formula, symmetry, method, remark, result
intermetallic La5Rh2Ga5, "C2/m, #12", DFT-r2SCAN, -, colour CIELAB (L*) 78; colour CIELAB (a*) 2; colour CIELAB (b*) 2; colour CIELAB (C*) 3
Ca2GaGeAs, "P21/m, #11", r2SCAN+rVV10, -, mean Bader charge (Ca) 1.42 e; mean Bader charge (Ga) 0.03 e; mean Bader charge (Ge) -1.27 e; mean Bader charge (As) -1.60 e
ZrPd4Pt3, Immm, DFT-r2SCAN, -, states at the Fermi level 0.67 per eV per atom
Ni3Ti-type TiPt3, -, DFT-r2SCAN, -, states at the Fermi level 0.24 per eV per atom
LiGaZrCl6, P-31c, r2SCAN+rVV10, -, volume 25.5 Å³ per atom
intermetallic RuSn6Bi2, "P-62m, #189", r2SCAN+rVV10, -, resistivity times mean free path along worst axis 24.5 ×10⁻¹⁶ Ω m²
thallium silver uranium selenide TlAgUSe4, "P-1, #2", r2SCAN+rVV10, -, states at Fermi level with spin-orbit coupling 0.18 per eV per atom
KNp(SO4)2, "P-1, #2", DFT-HSE06, -, calculated least direct gap 4.12 eV
francium sodium ytterbium fluoride Fr2NaYbF6, "Fm-3m, #225", DFT-r2SCAN, -, field gradient Vzz (F) 2.32 ×10²¹ V/m²; field gradient's asymmetry (F) 0.09
TlCuTcBr6, P312, r2SCAN+rVV10 shifted to the HSE06 gap, -, refractive index at 589 nm (across c) 2.46; refractive index at 589 nm (along c) 2.66
intermetallic YCu3Ga2, "Cmmm, #65", DFT-r2SCAN, -, mean Bader charge (Y) 1.70 e; mean Bader charge (Cu) -0.41 e; mean Bader charge (Ga) -0.24 e
potassium osmium hydride K3OsH7, "Fmm2, #42", DFT-r2SCAN, -, mean Bader charge (K) 0.81 e; mean Bader charge (Os) 0.47 e; mean Bader charge (H) -0.41 e
intermetallic NbPt8Ga2, "C2/m, #12", DFT-r2SCAN, -, states at the Fermi level per eV per atom of its element (Nb 4d) 0.73; states at the Fermi level per eV per atom of its element (Pt 5d) 0.70; states at the Fermi level per eV per atom of its element (Ga 4s) 0.091; states at the Fermi level per eV per atom of its element (Ga 4p) 0.26
yttrium bismuth telluride YBiTe, "P4/nmm, #129", r2SCAN+rVV10, "metallic, and in good metals electrons carry most of the heat", bulk over shear modulus 1.82; longitudinal sound speed 3.71 km/s; transverse sound speed 2.09 km/s; mean sound speed 2.32 km/s; Debye temperature 224 K; minimum lattice thermal conductivity 0.46 W/(m K)
Ga3O3(PO4), "R3m, #160", DFT-r2SCAN, -, bulk modulus 174 GPa
Sc5Ir6Al, Immm, DFT-r2SCAN, -, field gradient Vzz (Al) -0.17 ×10²¹ V/m²; field gradient's asymmetry (Al) 0.37; quadrupole coupling size (Al) 0.611 MHz; highest NQR line (Al) 0.179 MHz
intermetallic NbV2Al4, "I4/mmm, #139", DFT-r2SCAN, -, quadrupole coupling size (V) 6.38 MHz; highest NQR line (V) 1.37 MHz; field gradient Vzz (Al) -2.14 ×10²¹ V/m²; field gradient's asymmetry (Al) 0.09; quadrupole coupling size (Al) 7.57 MHz; highest NQR line (Al) 2.27 MHz
intermetallic Ti2NiRh2, "Cmc21, #36", DFT-r2SCAN, -, mean Bader charge (Ti) 1.45 e; mean Bader charge (Ni) -0.65 e; mean Bader charge (Rh) -1.12 e
silver titanium fluoride AgTiF6, "C2/m, #12", r2SCAN+rVV10, -, gap slope with pressure 126 meV/GPa; calculated gap slope with log volume -1.84 eV; log moment slope with log volume -0.01; hydrostatic bulk modulus 14.6 GPa
barium gold silicide BaAuSi, "P213, #198", DFT-r2SCAN, -, wavelength (dip in reflectance) 480 nm; reflectance (dip in reflectance) 37 %
intermetallic TlInBi, "P-6m2, #187", r2SCAN+rVV10, -, resistivity times mean free path along worst axis 13.2 ×10⁻¹⁶ Ω m²
Zn(IO3)(OH), "Cc, #9", r2SCAN+rVV10 shifted to the HSE06 gap, -, refractive index at long wavelengths 1.86; electronic permittivity 3.46; refractive index at 589 nm 1.90; birefringence at long wavelengths 0.102; birefringence at 589 nm 0.111; Abbe number 29
intermetallic V4Ir5Zn, "P4/mmm, #123", DFT-r2SCAN, "metallic, and in good metals electrons carry most of the heat", bulk over shear modulus 2.06; longitudinal sound speed 5.36 km/s; transverse sound speed 2.91 km/s; mean sound speed 3.24 km/s; Debye temperature 403 K; minimum lattice thermal conductivity 1.1 W/(m K)
RbGdF4, P4/mmm, DFT-r2SCAN, -, formation energy -3.92 eV per atom